At the GW (G₀W₀@PBEsol) level, SnSi₁₁ (Pmm2) (remark: doubtful: the step to a band edge, which was taken from another method's bands, may not hold here) shows a calculated energy band gap of 0.63 eV.
According to revPBE, elpasolite cesium sodium yttrium fluoride (remark: doubtful) has a m_h* (harmonic average over directions) of 6.323 m0.
At the revPBE+D3(BJ) level, an atomically thin sheet of SnCuO₂ (remark: doubtful) shows a DOS within ~0.2 eV of E_F of 0.252 states/eV per atom.
According to GGA-PBE, Ta3NbCo8 (R3m) (no spin) has a DOS within ~0.4 eV of E_F of 1.431 states/eV per atom.